Simulation summary

crystal & space group & system & theory & remark & log10 of the solubility in Cl atoms per host atom (100 °C) & log10 of the solubility in Cl atoms per host atom (400 °C) & log10 of the solubility in Cl atoms per host atom (800 °C) \\
\hline
Pt & Fm$\bar{3}$m & bound vacancy–chlorine pair, equilibrated vacancies, P_Cl$_2$ = 1 bar, provided no compound phase forms & r²SCAN+rVV10 on rescaled r²SCAN geometries & not checked against measurements; run without spin, though r2SCAN would give the crystal moments & -37.6 & -22.3 & -15.2 \\